DFT results

[DFT-r2SCAN] ordered HfS1.5Se0.5 (P3m1, trigonal): theoretical widest DOS gap near the Fermi level EF = 0.971 eV, theoretical energy gap between occupied and unoccupied states = 0.971 eV
[RPBE+D3] Ga2InN3 (P3m1, trigonal), mercury replacing indium (Hg_In), 1 in every 4 substituted: theoretical widest DOS gap near the Fermi level EF = 0.320 eV, theoretical energy gap between occupied and unoccupied states = 0.000 eV